DFT results

The (100) surface of V7Ge in I4/mmm (6.3 Å film) was studied in DFT (r2SCAN), where its surface energy equals 2.6 J/m^2.
Within PBEsol+SOC, the tetragonal Pr2O2Te (101) surface in I4/mmm, No. 139 (7.6 Å slab) is found to have a surface energy of 0.8 J/m^2.
Within DFT (PBEsol), the (010) surface of NiV2O6 in Amm2 (10.7 Å film) is found to have a surface energy of 0.4 J/m^2.
the orthorhombic HgCd4SeTe4 (100) surface in Imm2, No. 44 (9.1 Å slab) was studied in PET-MAD-S 1.6+D3(BJ) (machine-learned potential), where its surface energy equals 0.4 J/m^2.
Within PBEsol+U, the fluorite NpO2 (110) surface (7.5 Å slab) (remark: doubtful: it includes the strain energy of another functional's geometry) is found to have a surface energy of 1.3 J/m^2.
Within PET-OMat-S (machine-learned potential), the orthorhombic NiPt3La3 (100) surface in Imm2, No. 44 (10.1 Å slab) is found to have a surface energy of 1.0 J/m^2.
Within DFT (r2SCAN), the tetragonal CuNi2 (101) surface in I41/amd, No. 141 (10.3 Å slab) is found to have a surface energy of 2.3 J/m^2.
the tetragonal Cs2TeI4 (101) surface in I4/mmm, No. 139 (19.3 Å slab) was studied in WC (remark: doubtful: it includes the strain energy of another functional's geometry), where its surface energy equals 0.1 J/m^2.